At the harmonic transition-state theory on RPBE//rev-vdW-DF2 level, the reaction CHC* → CH* + C* on W(110) shows a lg(k_fwd/s⁻¹) at 200 °C of -0.5, a lg(k_fwd/s⁻¹) at 300 °C of 2.0, a lg(k_fwd/s⁻¹) at 400 °C of 3.7 and a log10 of the backward rate constant in site⁻¹ s⁻¹ at 300 °C and unit coverages of 1.2.
At the HSE06 hybrid DFT level, the H_i–Cl_C complex in 4H-SiC (ground-state structure at each charge state q) (remark: not checked against measurements) shows an algebraically smallest eigenvalue of Pij, the elastic dipole tensor, in the 0 charge state (positive if the crystal expands) of 20.0 eV, a middle principal value of the elastic dipole tensor Pij at q = 0 (positive = expands the crystal) of 20.1 eV and a largest principal value of the elastic dipole tensor in charge state 0 (positive for lattice expansion) of 25.1 eV.